When BeAlB in #216 is calculated with DFT-PBEsol, the heat of formation is 0.0 eV/atom. We ran RPBE on La3In in #225 and found that its heat of formation is -0.1 eV/atom. When neutral carbon on the nitrogen site (site 1 of 2) in Ti4CN3 in #65 (supercell of 32 atoms) is calculated with RPBE, the mean density of states in a window of roughly ±0.4 eV centred on EF is 0.356 states/eV per atom. When an aluminum sulfide(0001) slab in #167 (film 8.2 angstroms in thickness) is calculated with PET-OMat-S (machine-learned potential), the surface formation energy is 0.0 J m-2. We ran DFT-PBE on a dicalcium nitride(11-20) slab in #166 (film 9.0 angstroms in thickness) and found that its mean density of states in a window of roughly ±0.2 eV centred on EF is 0.344 states/eV per atom. We ran DFT-r2SCAN on a TiRhCoAl(110) slab in #99 (film 6.4 angstroms in thickness) and found that its WF is 4.8 eV. We ran PBE+D3(BJ) on a neutral calcium interstitial in BaSrCa8 in #83 (30-atom cell, chemical potentials of the pure elements) (remark: doubtful: it includes the strain energy of another functional's geometry) and found that its defect formation energy is 1.9 eV. When a CdHgSe2(11-20) slab in #156 (film 6.5 angstroms in thickness) is calculated with DFT (LDA), the ionisation energy is 5.9 eV. We ran DFT-PBE on MgLa6Al in #123 and found that its mean density of states in a window of roughly ±0.4 eV centred on EF is 1.224 states/eV per atom. When the (100) surface of LiC in Immm (10.9 Å film) is calculated with HSE06@PBE, the conduction band minimum below the vacuum level is 2.3 eV. When a neutral tantalum interstitial in TaSnS2 in #194 (32-atom cell, chemical potentials of the pure elements) is calculated with DFT-PBEsol, the defect formation energy is 1.2 eV. We ran DFT-PBE on K2AgBi in Cmcm and found that its mh* (harmonic average over directions) is 1.260 m_0, its Voigt–Reuss–Hill shear modulus is 8.08 GPa, its polycrystalline Young's modulus (Hill) is 20.67 GPa, its νH is 0.280, its longitudinal wave velocity of the polycrystalline aggregate is 2.443 km/s and its transverse wave speed cT in a polycrystalline solid is 1.351 km/s.